According to DFT-LDA, TiPdGe (space group P-62m) has a near-Fermi-level density of states (DOS, window half-width ≈ 0.2 eV) of 0.564 states/eV per atom.
According to HSE06+D3(BJ), ZrTa3Si2Ge2Te4 (space group Fmm2) has a near-Fermi-level density of states (DOS, window half-width ≈ 0.4 eV) of 0.324 states/eV per atom and an energy of mixing ΔE_mix (reference states: ZrTa3Si4Te4 and ZrTa3Ge4Te4, both in space group I4mm) of 4.528 meV per atom.
According to r2SCAN meta-GGA, Ru4Al9In3 (space group P2/m) has a volume of 18 Å^3/atom.
According to BLYP, TiRh2 (space group Cmmm) has a volume of 15 Å^3/atom.
According to DFT (PBEsol), Pt3GeSi2 (space group C222) (remark: without LO-TO splitting) has an ω_max(Γ) of 356 cm^-1.
According to AM05, IrNiIn4 (space group P4/mmm) has a near-Fermi-level density of states (DOS, window half-width ≈ 0.2 eV) of 0.467 states/eV per atom.
At the r2SCAN meta-GGA level, Al4TiGeO10 (space group Amm2) shows a harmonic average of the effective mass of holes over crystal directions of 1.314 m₀.
At the DFT (PBEsol) level, Sc3C2 (space group R-3m) (remark: without LO-TO splitting) shows an ω_max(Γ) of 601 cm^-1.
According to AM05, Cu2ZnCl4 (space group P-42m) has a harmonic average of the effective mass of holes over crystal directions of 1.837 m₀, an arithmetic mean of the Voigt and Reuss shear moduli of 10.44 GPa, a Young's modulus (Voigt–Reuss–Hill average) of 27.57 GPa, an elastic constant C11 of 33.86 GPa and an elastic constant C12 of 20.04 GPa.
At the DFT (PBEsol) level, Ti2GaN (space group R-3m) (+1.5% shear strain between [1-100] and [0001]) (remark: without LO-TO splitting) shows an ω_max(Γ) of 617 cm^-1.
At the sX-LDA level, Zn2Al3InO8 (space group R-3m) shows a calculated minimum direct energy gap of 4.610 eV.
According to DFT-LDA, CuAgCdSiS2Te2 (space group C2) (remark: doubtful: it includes the strain energy of another functional's geometry) has a formation enthalpy of -0.3 eV/atom.
According to r2SCAN meta-GGA, Rb2AuH5 (space group I4mm) (on the lattice of Cs2AuH5) has a lowest zone-center optical phonon frequency (negative if imaginary) of 48.20 cm^-1, a one-third of the trace of the high-frequency dielectric tensor of 2.743, a n_avg (long-wavelength limit, mean over directions) of 1.656 and a signed birefringence (nε − nω) of 0.176.
At the HSE06 hybrid DFT level, Ru2CuAl3 (space group P4/mmm) (remark: without LO-TO splitting) shows an ω_max(Γ) of 414 cm^-1.
At the r2SCAN meta-GGA level, HfZr2Cu (space group P4/mmm) (-0.8% biaxial strain in the (001) plane) shows a volume of 20 Å^3/atom.
At the MACE-MPA-0 (machine-learned potential) level, Nb4InSiC2 (space group P-6m2) shows an arithmetic mean of the Voigt and Reuss shear moduli of 81.09 GPa, a Young's modulus (Voigt–Reuss–Hill average) of 209.1 GPa, an elastic constant C11 of 258.8 GPa, an elastic constant C12 of 105.4 GPa, an elastic constant C13 of 125.0 GPa and an elastic constant C33 of 263.7 GPa.